BiSbSe$_{3}$ (Cc), (100)-plane biaxial strain: +2%; HSE06@PBE; calculated band gap: 1.2 eV
cubic BaZrO$_{3}$ (Pm$\bar{3}$m), -2.4% [110] uniaxial strain, lateral dimensions fixed; vdW-DF-cx; mean electron effective mass: 0.46 electron masses